* GaV4S8 (space group F-43m), (100) surface, ending in 4 S over 2 V: r²SCAN γ_surf 0.37 J/m^2
* V₃B₂ (space group P4/mbm, No. 127), Va_V× defect, 2a site (0, 0, 0), V-rich conditions: r²SCAN formation energy E_f 3.95 eV
* orthorhombic LaInO3 (space group Pnma), (100) surface, ending in 2 O over LaO, from the bulk band edges: HSE06 EA 2.37 eV
* Zn₂CuCa₂P₃ (space group P6₃/mmc, No. 194), V_P× defect, under P-rich growth conditions, lattice site 4f (1/3, 2/3, 0.07): r²SCAN formation energy E_f 3.45 eV
* RuTiP (space group P6̄2m, No. 189), V_Ru× defect, Ru-rich limit: r²SCAN formation energy E_f 1.18 eV
* K₂H₇P₃O₉ (space group P1̄, No. 2), (1 0 1) facet, terminated by HO (out of HO₃), with half a layer of H, PO, H, 2 O, half a layer of H, 2 O (out of HO₃) and K beneath: r²SCAN perpendicular relaxation of the outermost hydrogen atoms away from the slab's central plane -1.77 Å, perpendicular relaxation of the outermost oxygen atoms away from the slab's central plane -1.66 Å
* cubic W₂HfO₈, Al_Hf defect: r2SCAN with HSE06 band edges (remark: further charges may be stable) emission bandwidth at 300 K for electron capture by a center of charge 0 0.81 eV
* CuY₃GeS₇ (space group P6₃, No. 173), Mg_Y defect, at the allowed chemical potentials that minimize its formation energy: r2SCAN with HSE06 band edges (remark: further charges may be stable) defect formation enthalpy with the Fermi energy at midgap 0.67 eV
* SrMgSbI (space group R-3m): HSE06 calculated E_g (monolayer) 2.07 eV
* MoLa₃O₇ (space group P2₁2₁2₁, No. 19), (0 1 0) facet, O-terminated, with O (out of 3 O), half a layer of La₂Mo₂, 2 O (out of 3 O), La₄O₆, O, 3 O and La₂Mo₂ beneath: r2SCAN+U perpendicular relaxation of the outermost oxygen atoms away from the slab's central plane 0.00 Å
* Be₁₂Au (space group I4/mmm, No. 139), (1 0 1) facet, Be-terminated, with Be and 4 Be beneath: r²SCAN WF 4.53 eV
* RbVO₅P (space group P2₁2₁2₁, No. 19), (0 0 1) facet, O-terminated, with 2 O beneath: r2SCAN+U atom-projected moment m of the V atoms closest to the surface 0.67 μ_B
* C₂₄H₂₄Cl₆Cu₂N₄O₈ (space group P1̄, No. 2), (0 1 1̄) facet, Cl-terminated, with HCl, Cl, half a layer of C₂H₂, CH₂ and H beneath: r2SCAN+rVV10 isotropic surface stress f (tensile positive) 0.0 N/m
* spinel In₂ZnO₄ (space group Fd3̄m, No. 227), V_In× defect, In-rich limit: r²SCAN formation energy E_f 8.67 eV
* SrSeO₃ (space group P2₁/c, No. 14), N_O defect, Wyckoff position 4e at (0.35, -0.06, 0.77): r2SCAN+rVV10 with HSE06 band edges (remark: further charges may be stable) emission bandwidth at 300 K for electron capture by a center of charge 0 0.66 eV
* Ti₂Ba₃S₇ (space group I4/mmm, No. 139), (0 0 1) facet, S-terminated, with Ba beneath, from the bulk band edges: HSE06 EA 3.67 eV